revTPSS gives ZrTiO4 (zirconium titanate) [I41md, No. 109] (external pressure of 9 GPa) a volume of 11.3 Å³/atom.
PBEsol gives BiAsS4 [I-4] a volume of 24.1 Å³/atom.
rigid-ion Morse (force field) predicts that Ba2SrTi3O9 [Cm, No. 8] (remark: doubtful) has a volume of 12.6 Å³/atom.
PBEsol predicts that Ag9Cu [C2/m, No. 12] (external pressure of 4 GPa) has a volume of 15.7 Å³/atom.